Simulation summary

N-type carriers in Al₆Sr₄O₁₂Te sodalite was studied in r²SCAN+SOC, where its highest power factor over relaxation time (300 K) equals 2.5 ×10¹⁰ W/(m K² s), its highest power factor over relaxation time (600 K) equals 7.0 ×10¹⁰ W/(m K² s) and its highest power factor over relaxation time (900 K) equals 12 ×10¹⁰ W/(m K² s).